Computed values

With DFT (PBEsol), we obtain for polar orthorhombic (Pca21) Hf0.5Zr0.5O2 with La on 9.38% of the cation sites and V on 9.38% of the cation sites (cell and ions relaxed to zero stress, single Hf13Zr13La3V3O64 SQS cell, single-domain state, 1 along the long axis, 3 along P measured from the fluorite phase) (remark: not checked against measurements; the polar phase is strongly distorted) a stiffness tensor element c11 of 188 GPa, a stiffness tensor element c22 of 295 GPa, a stiffness tensor element c33 of 308 GPa, a stiffness tensor element c23 of 113 GPa, a stiffness tensor element c13 of 61 GPa and a stiffness tensor element c12 of 76 GPa. Calculations on Al:ZrO2 (polar Pca2_1, 12.5% cation substitution, dopants clustered on adjacent sites, compensating vacancies on 3.12% of O sites) (zero stress, Zr28Al4O62 supercell, single domain, axis 1 ∥ long axis, axis 3 ∥ P (fluorite reference)) with DFT (PBEsol) (remark: not checked against measurements) yield a stiffness tensor element c11 of 270 GPa, a stiffness tensor element c22 of 332 GPa, a stiffness tensor element c33 of 339 GPa, a stiffness tensor element c23 of 98 GPa, a stiffness tensor element c13 of 72 GPa and a stiffness tensor element c12 of 101 GPa. With DFT (PBEsol), we obtain for polar orthorhombic (Pca21) ZrO2 with Ga on 3.12% of the cation sites and V on 3.12% of the cation sites (cell and ions relaxed to zero stress, single Zr30GaVO64 SQS cell, single-domain state, 1 along the long axis, 3 along P measured from the fluorite phase) (remark: not checked against measurements) a stiffness tensor element c11 of 304 GPa, a stiffness tensor element c22 of 357 GPa, a stiffness tensor element c33 of 359 GPa, a stiffness tensor element c23 of 122 GPa, a stiffness tensor element c13 of 98 GPa and a stiffness tensor element c12 of 120 GPa. With DFT-LDA, we obtain for wurtzite ZnO with Be on 8.33% of the cation sites ((0001) film at +3% biaxial strain, one quasi-random Zn44Be4O48 cell, single domain) (remark: not checked against measurements) a stiffness tensor element c11 of 217 GPa, a stiffness tensor element c12 of 117 GPa, a stiffness tensor element c13 of 111 GPa, a stiffness tensor element c33 of 189 GPa and a stiffness tensor element c44 of 48 GPa. With HSE06 hybrid DFT, we obtain for HfO2 in the polar orthorhombic Pca2_1 structure with Y replacing 6.25% and Ce replacing 3.12% of the cations, charge-balanced by vacancies on 1.56% of the O sites (cell and ions relaxed to zero stress, single Hf29Y2CeO63 SQS cell, single-domain state, 1 along the long axis, 3 along P measured from the fluorite phase) (remark: not checked against measurements) a stiffness tensor element c11 of 354 GPa, a stiffness tensor element c22 of 399 GPa, a stiffness tensor element c33 of 398 GPa, a stiffness tensor element c23 of 129 GPa, a stiffness tensor element c13 of 107 GPa and a stiffness tensor element c12 of 137 GPa. With r2SCAN+rVV10, we obtain for polar orthorhombic (Pca21) HfO2 with N on 3.12% of the anion sites and compensating vacancies on 1.56% of the O sites (monodomain (001) epilayer, biaxial strain ε_∥ = 0%, Hf32O61N2 cell, longest lattice axis as 1, direction of P from the fluorite parent as 3) (remark: not checked against measurements) a stiffness tensor element c11 of 412 GPa, a stiffness tensor element c22 of 413 GPa, a stiffness tensor element c33 of 417 GPa, a stiffness tensor element c23 of 138 GPa, a stiffness tensor element c13 of 123 GPa and a stiffness tensor element c12 of 160 GPa. With r2SCAN+rVV10, we obtain for polar o-ZrO2 with 12.5% of the cations replaced by Y and 3.12% of the O sites left vacant as compensation (ε_biax = -2%, (001) film, one Zr28Y4O62 SQS, monodomain, axes: 1 long, 3 along P (P = 0 in fluorite)) (remark: not checked against measurements; a more distorted form of the stress-free polar phase is lower; linear only in small strains) a stiffness tensor element c11 of 318 GPa, a stiffness tensor element c22 of 379 GPa, a stiffness tensor element c33 of 411 GPa, a stiffness tensor element c23 of 161 GPa, a stiffness tensor element c13 of 117 GPa and a stiffness tensor element c12 of 207 GPa. Calculations on polar orthorhombic (Pca21) HfO2 with Mg on 3.12% of the cation sites and W on 3.12% of the cation sites (cell and ions relaxed to zero stress, single Hf30MgWO64 SQS cell, single-domain state, 1 along the long axis, 3 along P measured from the fluorite phase) with r2SCAN meta-GGA (remark: not checked against measurements) yield a stiffness tensor element c11 of 349 GPa, a stiffness tensor element c22 of 402 GPa, a stiffness tensor element c33 of 397 GPa, a stiffness tensor element c23 of 127 GPa, a stiffness tensor element c13 of 97 GPa and a stiffness tensor element c12 of 131 GPa. With r2SCAN meta-GGA, we obtain for polar o-HfO2 with 6.25% of the cations replaced by Lu and 1.56% of the O sites left vacant as compensation (ε_biax = +2%, (111) film, one Hf30Lu2O63 SQS, monodomain, axes: 1 long, 3 along P (P = 0 in fluorite)) (remark: not checked against measurements) a stiffness tensor element c11 of 268 GPa, a stiffness tensor element c22 of 375 GPa, a stiffness tensor element c33 of 378 GPa, a stiffness tensor element c23 of 110 GPa, a stiffness tensor element c13 of 66 GPa and a stiffness tensor element c12 of 95 GPa. Calculations on polar o-ZrO2 with 6.25% of the cations replaced by Sn (ε_biax = +2%, (111) film, one Zr30Sn2O64 SQS, monodomain, axes: 1 long, 3 along P (P = 0 in fluorite)) with r2SCAN meta-GGA (remark: not checked against measurements) yield a stiffness tensor element c11 of 211 GPa, a stiffness tensor element c22 of 353 GPa, a stiffness tensor element c33 of 356 GPa, a stiffness tensor element c23 of 106 GPa, a stiffness tensor element c13 of 43 GPa and a stiffness tensor element c12 of 70 GPa. With HSE06 hybrid DFT, we obtain for Al0.67Sc0.33N (wurtzite), Ca content 4.17% and Hf content 4.17% of cation sites (stress-free, Al28Sc16Hf2Ca2N48 SQS supercell, one configuration, monodomain) (remark: not checked against measurements) a stiffness tensor element c11 of 288 GPa, a stiffness tensor element c12 of 146 GPa, a stiffness tensor element c13 of 133 GPa, a stiffness tensor element c33 of 190 GPa and a stiffness tensor element c44 of 98 GPa. With DFT-LDA, we obtain for GaN (wurtzite), Be content 4.17% and Zr content 4.17% of cation sites (stress-free, Ga44Be2Zr2N48 SQS supercell, one configuration, monodomain) (remark: not checked against measurements) a stiffness tensor element c11 of 349 GPa, a stiffness tensor element c12 of 138 GPa, a stiffness tensor element c13 of 107 GPa, a stiffness tensor element c33 of 381 GPa and a stiffness tensor element c44 of 91 GPa. Calculations on polar o-Hf0.25Zr0.75O2 with 6.25% of the cations replaced by La and 1.56% of the O sites left vacant as compensation (cell and ions relaxed to zero stress, single Zr23Hf7La2O63 SQS cell, single-domain state, 1 along the long axis, 3 along P measured from the fluorite phase) with HSE06 hybrid DFT (remark: not checked against measurements) yield a stiffness tensor element c11 of 321 GPa, a stiffness tensor element c22 of 369 GPa, a stiffness tensor element c33 of 373 GPa, a stiffness tensor element c23 of 123 GPa, a stiffness tensor element c13 of 97 GPa and a stiffness tensor element c12 of 124 GPa.